Simulation summary

HSE06 on r2SCAN geometries run on an extra Ti atom in amorphous LaAlO3, mean over cells' lowest sites (remark: not checked against measurements; a learned potential made the glass; charge or spin leaves the guest in some cells) finished: (2+/+) charge transition level above the VBM = 4.26 eV, (+/0) charge transition level above the VBM = 4.93 eV
HSE06 ΔSCF on r2SCAN geometries run on rutile (titanium(IV) oxide), Ga_Ti–Va_O, charge +1, atom: Ti with 5 O at 1.78 to 1.93 Å, 2.3 Å from the defect (remark: such values missed their lab check, which had only other elements) finished: ΔBE(Ti 2p) vs. defect-free bulk = -0.39 eV
RPBE//r2SCAN+rVV10 run on sixfold-coordinated site on the α-AlF3 (01-12) surface, reaction Al* + 3 F* + TMEDA(g) → Al vacancy + AlF3(TMEDA)(g) (TMEDA = tetramethylethylenediamine) at a top Al atom (originally bonded to 6 F), 1.92 nm² cell (remark: not checked against measurements) finished: overall reaction energy, normalised to the number of atoms removed = 2.00 eV
TASK run on H_i near the a-Al2O3/1L-MoS2 interface, 0.1 Å into the monolayer MoS2 from interface 2, bonded to 1 O at charge +1, bonded to 1 Al at charge -1 (remark: one site in one model; one charge is only metastable; includes a wider rearrangement of the stack; its depth differs with its charge; the same calculation in HSE06 missed its lab check) finished: trap level E_t(+1/-1) measured from E_V of the MoS2 monolayer = 3.43 eV